DFT results

According to r2SCAN, the (010) surface of Ba2GeNAs (P21/m) (4.2 Å film) has a surface energy σ of 0.4 J m⁻². According to r2SCAN, the (100) surface of Cd2HgTe3 (Cmc21) (13.8 Å film) has a surface energy σ of 0.2 J m⁻². According to HSE06, the La<sub>3</sub>Rh<sub>2</sub>In<sub>3</sub> (10-10) surface (P-62m, hexagonal) (6.6 Å slab) (remark: doubtful: it includes the strain energy of another functional's geometry) has a surface energy σ of 0.9 J m⁻². According to PBEsol, the (101) surface of Ti2Ni2Ga (P4/mbm) (9.6 Å film) has a surface energy σ of 2.2 J m⁻². At the r2SCAN level, the Ca<sub>2</sub>Pd<sub>3</sub>Sb<sub>2</sub> (100) surface (C2/m, monoclinic) (14.9 Å slab) shows a surface energy σ of 0.8 J m⁻². According to MS1, the BaSrPdAg (110) surface (F-43m, cubic) (8.1 Å slab) (remark: doubtful: it includes the strain energy of another functional's geometry) has a surface energy σ of 0.5 J m⁻². According to r2SCAN, the Ga<sub>4</sub>AlN<sub>2</sub>P<sub>3</sub> (11-20) surface (R3m, rhombohedral) (3.6 Å slab) has a surface energy σ of 0.4 J m⁻². At the r2SCAN level, the (010) surface of Au2Ag7Ga2 (C2/m) (4.0 Å film) shows a surface energy σ of 1.1 J m⁻². According to HSE06, the (001) surface of Ti3B3N (Cmcm) (6.0 Å film) (remark: doubtful: it includes the strain energy of another functional's geometry) has a surface energy σ of 3.5 J m⁻². At the HSE06 level, the CaAlSi (100) surface (I4<sub>1</sub>md, tetragonal) (12.6 Å slab) (remark: doubtful: it includes the strain energy of another functional's geometry) shows a surface energy σ of 0.9 J m⁻². According to SevenNet-l3i5 (machine-learned potential), the (11-20) surface plane of iron (Fe) (P6/mmm, hexagonal) (9.5 Å slab) has a surface energy σ of 1.5 J m⁻². When Fe (Im-3m) is measured, the mean surface energy is 2.1 J/m² (generally measured just below the melting point). At the HISS level, the K<sub>2</sub>NaNbSe<sub>4</sub> (001) surface (I-42m, tetragonal) (10.9 Å slab) (remark: doubtful: it includes the strain energy of another functional's geometry) shows a surface energy σ of 0.3 J m⁻².